DFT results

| Compound | System | Functional | Remark | Result |
|---|---|---|---|---|
| O_i in a-In-Ga-O (In:Ga = 1:5) | site average | HSE06 hybrid DFT | a learned potential made the glass; not checked against measurements, and a related check on crystals missed | charge-state transition level (0/2-) referenced to the VBM 1.76 eV |
| elementary step CH₃CH₂CH₂CH* + * → CH₃CH₂CH₂C* + H* on Ru(101̄1) | - | r²SCAN+rVV10//rev-vdW-DF2 | the same calculation in rev-vdW-DF2 missed its lab check | barrier height from the adsorbed reactant to the transition state 0.16 eV |